{"formula": "alpha-cristobalite SiO2 (101) surface, single silanol coverage 4.9 /nm²", "case": "reaction O-Ta(NMe2)4* + H2O → O-Ta(NMe2)3(OH)* + HNMe2 (co-reactant's ligand exchange; following O-H* + Ta(NMe2)5 → O-Ta(NMe2)4* + HNMe2; the grafted Ta is bonded to one O of the surface), 1.63 nm² supercell", "xc": "transition-state theory on rev-vdW-DF2//r²SCAN+rVV10", "remark": "r2SCAN+rVV10 missed its lab check on barriers", "log10(rate/s⁻¹) per free site from the gas at 1 Torr, 200 °C": 4.8, "log10(rate/s⁻¹) per free site from the gas at 1 Torr, 300 °C": 4.2, "log10(rate/s⁻¹) per free site from the gas at 1 Torr, 400 °C": 3.9, "log10 of the rate coefficient in s⁻¹ for crossing the barrier out of the adsorbed state at 100 °C": 8.9, "log10 of the rate coefficient in s⁻¹ for crossing the barrier out of the adsorbed state at 200 °C": 9.6, "log10 of the rate coefficient in s⁻¹ for crossing the barrier out of the adsorbed state at 300 °C": 10.0}
{"formula": "amorphous indium gallium zinc oxide with an atomic ratio of In:Ga:Zn = 2:1:2", "case": "In atom (neighbours O at 2.08, 2.09, 2.11, 2.28 and 2.34 Å; nearest metal Zn at 3.04 Å; 4.16 Å from the defect) at an O vacancy (charge +1; the missing O was bonded to 1 In and 3 Zn; nearest metals Zn at 1.5 Å, Zn at 2.1 Å, In at 2.5 Å, Zn at 3.5 Å and Ga at 3.6 Å)", "xc": "r2SCAN meta-GGA", "remark": "not checked against measurements; a learned potential made the glass; it may ionize in a larger cell; this method's Ga and In couplings were 30 to 70% too small in two measured radicals; the isotropic part lacks core polarization; this form is never the stable one in HSE06", "isotropic ¹¹⁵In HFCC [MHz]": 91.8, "smallest-magnitude principal value of the ¹¹⁵In hyperfine tensor [MHz]": 90.8, "middle eigenvalue of the In-115 hyperfine matrix (ordered by magnitude) [MHz]": 91.3, "largest-magnitude principal value of the ¹¹⁵In hyperfine tensor [MHz]": 93.3}
{"formula": "4H-carborundum", "case": "Pt_Si, 4H, hex. Si site, net charge +2, excl. free-carrier scattering, orientation avg.", "xc": "r²SCAN + T-matrix and Boltzmann transport", "remark": "this method missed its lab check on dopants that give free carriers; the defect's scattering is probably a little low", "defect density threshold for 10% suppression of κph at T = 300 K [cm⁻³]": 1.3e+18, "defect density threshold for 50% suppression of κph at T = 300 K [cm⁻³]": 3.4e+19}
{"formula": "clean NiSi(010) (Pnma setting, b the shortest axis)", "case": "S atom (in OS; bonded to O, and to Si and Ni of the surface) of reacted SOCl2 (split into OS (on Ni and Si) and 2 × Cl (on Si)), surface coverage 0.89 nm⁻²", "xc": "PBEsol ΔSCF on r²SCAN+rVV10 geometries", "remark": "not checked against measurements; the thin slab distorts; the surface is metastable, as it has a lower form; other products may be lower", "S 2p3/2 XPS chemical shift with respect to S bound to O and 2 Cl in gas-phase SOCl2, aligned to the vacuum level by adding the adsorbate-free surface's work function [eV]": -6.58}
{"formula": "asymmetric 52.2° grain boundary (3 -4 0)/(2 -11 10) (Σ75) in L12 Al3Sc", "xc": "r²SCAN + Landauer transport", "remark": "this method missed its lab check on pure metals' clean boundaries", "RA product [fΩ m²]": 1.95, "mean reflection coefficient for electrons arriving from the (3 -4 0) grain [%]": 52.9, "mean reflection coefficient for electrons arriving from the (2 -11 10) grain [%]": 52.7, "area-normalised Landauer conductance, G/A [×10¹⁵ S/m²]": 0.2704}
{"formula": "bare ruthenium(0001)", "case": "reaction [CH3S]* + Hf(NMe2)4 → NMe2* + [CH3S]Hf(NMe2)3 (Hf(NMe2)4 = tetrakis(dimethylamido)hafnium) at a full inhibitor layer of methanethiol (bound by MeSH → CH3S* + ½ H2; 6.3 per nm²), surface cell area 1.57 nm²", "xc": "optB88-vdW//r²SCAN+rVV10", "remark": "not checked against measurements", "transition-state energy relative to the separated reactants [eV]": 1.82, "ETS − EIS, with the adsorbed state as initial state (IS) [eV]": 2.68, "reaction energy to the adsorbed products, relative to the separated reactants [eV]": 1.50, "reaction energy from the separated reactants to the separated products [eV]": 2.11}
{"formula": "Mg-substituted wurtzite Al0.67Sc0.33N, 12.5% on cation sites, with 4.17% of N sites vacant to compensate", "case": "σ = 0, single SQS configuration, Al26Sc16Mg6N46", "xc": "DFT (PBEsol)", "remark": "not checked against measurements", "lattice parameter a [Å]": 3.343, "c lattice parameter [Å]": 4.854}
{"formula": "bare anatase TiO2(101)", "case": "C atom (in C5HF6O2; bonded to O and 2 C; one of 2 alike) of reacted hexafluoroacetylacetone (enol) (split into C5HF6O2 (on Ti) and H (on O)), coverage 0.86 per nm²", "xc": "r²SCAN on r²SCAN+rVV10 geometries", "remark": "other products may be lower", "Bader charge on C in the ground state [e]": 0.86, "CLS_max − CLS_min for C 1s over like atoms (initial state) [eV]": 0.09}
{"formula": "gaseous NbCl5", "case": "name: niobium pentachloride", "xc": "binary-encounter-Bethe (BEB) theory on Hartree-Fock orbitals with an ωB97M-V threshold", "remark": "not checked against measurements; Hartree-Fock's electronic state may differ from DFT's", "total electron-impact ionization cross section Q_ion(12 eV) [Å²]": 0.150, "total electron-impact ionization cross section Q_ion(15 eV) [Å²]": 1.61, "total electron-impact ionization cross section Q_ion(20 eV) [Å²]": 6.17, "total electron-impact ionization cross section Q_ion(30 eV) [Å²]": 12.3, "total electron-impact ionization cross section Q_ion(50 eV) [Å²]": 17.3, "total electron-impact ionization cross section Q_ion(70 eV) [Å²]": 18.3}
{"formula": "Al0.75Sc0.25N (wurtzite), B content 8.33% of cation sites", "case": "(0001) film, -1% biaxial strain, one Al32Sc12B4N48 SQS", "xc": "r²SCAN+rVV10", "mean basal-plane Born effective charge of N (⊥ c) [e]": -2.69, "mean Born effective charge of nitrogen parallel to the c axis [e]": -2.86}
{"formula": "decomposition of chemisorbed or physisorbed CoH(PF2)(PF3) to surface-bound Co(PF2)(PF3) and H on Al/Co-terminated CoAl(110)", "xc": "r²SCAN+rVV10//rev-vdW-DF2", "remark": "the same calculation in rev-vdW-DF2 missed its lab check; the slab's lower magnetic state isn't used", "activation energy from the adsorbed reactant [eV]": 0.15}
{"formula": "bare tungsten(110)", "case": "reaction HfCp(NMe2)3 → Hf(C5H5)(NMe2)2* + NMe2* (HfCp(NMe2)3 = (cyclopentadienyl)tris(dimethylamido)hafnium) at a full inhibitor layer of 3-hexyne (bound by hexyne → C6H9* + ½ H2; 3.4 per nm²), surface cell area 1.48 nm²", "xc": "optB88-vdW//r²SCAN+rVV10", "remark": "not checked against measurements; from a constrained structure, not a true saddle; the inhibitors move aside, over an unknown barrier", "transition-state energy relative to the separated reactants [eV]": 4.02, "ETS − EIS, with the adsorbed state as initial state (IS) [eV]": 5.02, "ETS(inhibited) − ETS(uninhibited), each at its best site [eV]": 6.25}
{"formula": "the gas-phase dissociative electron attachment e⁻ + HfCl3(OMe) → HfCl2(OMe) + Cl⁻", "xc": "B2GP-PLYP-D3(BJ)//ωB97X-D3(BJ)", "remark": "not checked against measurements", "thermodynamic threshold (T = 0 K) [eV]": 1.81}
{"formula": "SiCl2I2 adsorbed on Si-terminated ZrSi2(021) (axes c < a < b)", "xc": "detailed balance with unit sticking on rev-vdW-DF2", "remark": "this method missed its lab check on binding energies", "desorption rate constant at 200 °C, log10(k/s⁻¹)": 8.7, "desorption rate constant at 300 °C, log10(k/s⁻¹)": 9.9, "desorption rate constant at 400 °C, log10(k/s⁻¹)": 10.8}
{"formula": "a-InGaZnO4 obtained at a quenching rate of 270 K ps⁻¹", "case": "In atom (bonded to 5 O; 3.48 Å from the defect) at interstitial H (charge -1; as H on metal; nearest metals Ga at 1.8 Å, Zn at 1.8 Å, Zn at 2.0 Å, Ga at 2.7 Å and In at 3.5 Å)", "xc": "LAK on r²SCAN geometries", "remark": "such values missed their lab check, which had only other elements; a learned potential made the glass; usually not the lowest form at this charge", "¹¹⁵In C_Q [MHz]": -189}
{"formula": "molybdenite (moly disulfide)", "sg": "P63/mmc", "case": "C_Mo", "xc": "DD-RSH-CAM", "highest stable charge state [e]": 0.00, "lowest stable charge state [e]": -2}
{"formula": "cubic yttrium sesquioxide", "sg": "Ia-3", "case": "Sb_Y, at the 8a Wyckoff position with 6 O nearest neighbours, average distance 2.28 Å", "xc": "G₀W₀@r²SCAN + r²SCAN relaxation energies", "remark": "the host's gap may be too narrow; not converged with the cell's size; not checked against measurements", "trap level Et − Ev (+2/0) [eV]": 3.42, "trap level Et − Ev (0/−2) [eV]": 4.91}
{"formula": "GaF3(01-12) (5-fold-coordinated site)", "case": "reaction Ga* + 3 F* + 2 Si(CH3)3(OCH3)(g) → Ga vacancy + GaF(OCH3)2(g) + 2 SiF(CH3)3(g) at a top Ga atom (originally bonded to 5 F), 2.01 nm² supercell", "xc": "rev-vdW-DF2//r²SCAN+rVV10", "remark": "r2SCAN+rVV10 missed its lab check on which materials etch", "ΔE_rxn per atom removed (overall reaction) [eV]": 3.14}
{"formula": "clean TiN(100) surface", "case": "bis(tert-butylimido)bis(dimethylamido)molybdenum adsorbed on a full inhibitor layer of pyridine (bound by pyridine → C5H4N* + ½ H2; 4.5 per nm²), less one molecule per cell,, lateral cell area 1.78 nm², under 10 Pa of gas", "xc": "transition-state theory on r²SCAN+rVV10", "remark": "not checked against measurements; with estimated vibrations", "log10 of the fractional coverage of physisorbed or chemisorbed intact molecules in equilibrium with the gas at 250 °C, not counting reactions": -9.6}
{"formula": "tungsten silicide", "sg": "I4/mmm", "case": "Sn_W, element-rich limits at μi = μi(pure element) or where a vacancy formation energy reaches zero, other compounds neglected", "xc": "optB86b-vdW on r²SCAN geometries", "remark": "not checked against measurements; may not be converged with the cell's size", "heat of solution of bulk tin at the W-rich limit [eV]": 5.87, "heat of solution of bulk tin at the Si-rich limit [eV]": 4.95}
{"formula": "clean (111) surface of copper", "case": "surface Cu atom (bonded to 9 Cu, and to O of the adsorbate; 0.1 Å above the adsorbate-free surface's top heavy atom) beside intact adsorbed H2O2, surface coverage 1.14 nm⁻²", "xc": "r²SCAN on r²SCAN+rVV10 geometries", "remark": "at best metastable, as a reacted form is lower", "Bader charge on Cu in the ground state [e]": 0.14, "QTAIM charge of Cu in the presence of the core hole, including the hole's charge [e]": 0.64}
{"formula": "elemental silicon", "case": "Sc_i, charge +2, spin 1/2, about C3v symmetry, nucleus: Si with 4 Si at 2.35 to 2.36 Å, 4.55 Å from the atom with the most spin, mean of 3 alike", "xc": "HSE06 hybrid DFT", "remark": "rough, as it's sensitive to the k-mesh; the isotropic part lacks core polarization", "Fermi-contact hyperfine coupling a for silicon-29 [MHz]": -9.91, "A_dip(²⁹Si) (A∥ = A_iso + 2A_dip) [MHz]": -0.34}
{"formula": "amorphous phase of Ta2O5", "case": "reaction Ta-O + H2 → Ta-H + H-O of one molecule with one Ta-O bond, for one representative 1.95 Å Ta–O bond, attacked Ta coordinated by 6 O, leaving O by 2 Ta, Ta–O–Ta angle 145°", "xc": "r²SCAN+rVV10", "remark": "a learned potential made the glass; other bonds change too; reducing the cations instead may be far more favourable; the attacked bond doesn't fully break; a higher saddle may lie on the way; the search may have missed a lower form", "ΔE_ZPE at the TS (vs. free gas + empty glass) [eV]": 0.14}
{"formula": "Se–Hf pair (neutral atoms, isolated)", "case": "lowest electronic state found, classical scattering, repulsive part of the potential, vs. center-of-mass energy", "xc": "scalar-relativistic ωB97M-V", "remark": "not checked against measurements", "transport cross section at 100 eV [Å²]": 4.80, "transport cross section at 300 eV [Å²]": 3.05, "transport cross section at 1000 eV [Å²]": 1.71, "transport cross section at 3000 eV [Å²]": 0.955}